Simulation summary

MgZrPd2Al2 (P-3m1); r2SCAN; enthalpy of formation -0.67 eV/atom
manganese iron bromide MnFe2Br8 (C2/m); r2SCAN+U+rVV10; atomic volume 30.2 Å^3/atom
yttrium scandium silver oxide Y2ScAgO (P4/mmm); r2SCAN; CIELAB lightness L* 78; a* value -9; yellowness (b*) 4; C* (CIELAB color) 10
LaPuH5 (Cc); r2SCAN; shortest Pu–H bond length 2.28 angstrom; nearest-neighbour H–H distance 2.31 angstrom; shortest La–H bond length 2.36 angstrom
bismuth copper indium selenide BiCu2InSe4 (I-42m); HSE06; calculated smallest direct gap 1.66 eV; calculated energy gap including spin-orbit interaction 0.81 eV; calculated minimum direct band gap with spin-orbit coupling 1.24 eV
CsHgAuSe2 (Cmme); r2SCAN+rVV10; Se 4p electron count per atom (filled states) 4.9; Se 4p-band center vs. VBM (occupied states) -2.40 eV
potassium calcium chloride KCaCl3 (Cmcm); r2SCAN+rVV10 shifted to the HSE06 gap; refractive index n along [100] at λ = 589 nm 1.67; index of refraction along b at a wavelength of 589 nm 1.66; refractive index nc at 589 nm 1.66 [expt.: KCaCl3 (chlorocalcite, Pnma): refractive index 1.568 (at 589 nm, mean index, very low birefringence)]
LiSnPO5H (P-1); r2SCAN + SOC; magnitude of the valence-band spin splitting 0.00 meV; valence-band linear Rashba/Dresselhaus spin-splitting coefficient 0.00 eV Å; conduction band spin-splitting energy 0.00 meV; spin-splitting parameter α of the conduction band 0.00 eV Å
SrNi2Al intermetallic (P63/mmc); r2SCAN; volume-normalised absorption cross-section of a small spherical particle in water over 400–700 nm 24 μm²/μm³; volume-normalised absorption cross-section of a small spherical particle in water over 700–1350 nm 6.9 μm²/μm³
BaLaPt2 intermetallic (R-3m); r2SCAN; T_vis of a 10 nm film 41 %; hyperbolic bandwidth 0.00 eV; average interband ε₂ between 800 and 2500 nm 2.9
Pt7Zn3 intermetallic (C2/m); r2SCAN; volume-normalised absorption cross-section of a small spherical particle in water over 400–700 nm 13 μm²/μm³; volume-normalised absorption cross-section of a small spherical particle in water over 700–1350 nm 3.8 μm²/μm³
lanthanum vanadium germanide La2V3Ge4 (P21/c); r2SCAN; La 5d electron count per atom (filled states) 2.4; centroid of the occupied La 5d PDOS (EF = 0) -2.73 eV; La 4f electron count per atom (filled states) 0.2; centroid of the occupied La 4f PDOS (EF = 0) -1.59 eV; V 3d electron count per atom (filled states) 3.8; centroid of the occupied V 3d PDOS (EF = 0) -1.44 eV
francium strontium antimonide FrSrSb (P4/nmm), 121Sb Mössbauer spectroscopy; r2SCAN+rVV10; isomeric shift of Sb referred to InSb 1.15 mm/s; Sb Mössbauer quadrupole coupling constant e²qQ -1.75 mm/s; zz component of the Sb electric-field-gradient tensor in its principal axis system 3.99 ×10²¹ V/m²; η of the EFG at Sb 0.00
C3H7MnNO6 (Pna21); r2SCAN+U+rVV10; zz component of the N electric-field-gradient tensor in its principal axis system -0.84 ×10²¹ V/m²; η of the EFG at N 0.77; N NQCC (absolute value) 0.416 MHz; max. NQR freq. (N) 0.392 MHz; zz component of the Mn electric-field-gradient tensor in its principal axis system -1.37 ×10²¹ V/m²; η of the EFG at Mn 0.66
Sr2Ag intermetallic (Pnma); r2SCAN; Ag 4d electron count per atom (filled states) 9.9; centroid of the occupied Ag 4d PDOS (EF = 0) -4.95 eV
C16H20Cl2CuN4O10 (P-1); r2SCAN+rVV10; bulk modulus B0 18 GPa
cesium cobalt uranium sulfide CsCoUS3 (Cmcm); r2SCAN+rVV10; atomic volume 25.9 Å^3/atom
rubidium calcium rhodium chloride RbCaRhCl6 (P312); r2SCAN+rVV10; ΔE_hull 57 meV per atom; atomization energy per atom 3.69 eV/atom; theoretical density 2.73 g/cc
scandium iron silicide Sc2Fe3Si (P63/mmc); r2SCAN; zz component of the Si electric-field-gradient tensor in its principal axis system -2.14 ×10²¹ V/m²; η of the EFG at Si 0.00
V3Fe intermetallic (Fm-3m); r2SCAN; Curie temperature 649 K; mean-field critical temperature 928 K; Weiss constant θ -2830 K; spin wave (SW) bandwidth WSW 466 meV
bismuth copper tin telluride BiCuSnTe3 (P21/m); r2SCAN+rVV10; centroid of the occupied Sn 5s PDOS (EF = 0) -6.63 eV; Sn 5p electron count per atom (filled states) 2.0; Te 5s electron count per atom (filled states) 1.8; centroid of the occupied Te 5s PDOS (EF = 0) -11.54 eV; Te 5p electron count per atom (filled states) 4.4; centroid of the occupied Te 5p PDOS (EF = 0) -3.06 eV
Ba4GeAs4 (P42/nmc); r2SCAN+rVV10; ab-plane hole mass 0.64 m₀; hole effective mass along [001] 2.8 m₀
V2CuAl intermetallic (P4/mmm); r2SCAN; plasma frequency 3.48 eV; root-mean-square Fermi velocity 3.72 ×10⁵ m/s; product of resistivity and mean free path 16.0 ×10⁻¹⁶ Ω m²; ħω_p,min 2.98 eV; ωp,max 3.70 eV; resistivity scaling figure of merit ρλ for the best axis 15.1 ×10⁻¹⁶ Ω m²
Ni7GeSi2 (I4/mmm); r2SCAN; plasma frequency 4.43 eV; root-mean-square Fermi velocity 4.65 ×10⁵ m/s; product of resistivity and mean free path 12.0 ×10⁻¹⁶ Ω m²; ħω_p,min 4.26 eV; ωp,max 4.76 eV; resistivity scaling figure of merit ρλ for the best axis 10.0 ×10⁻¹⁶ Ω m²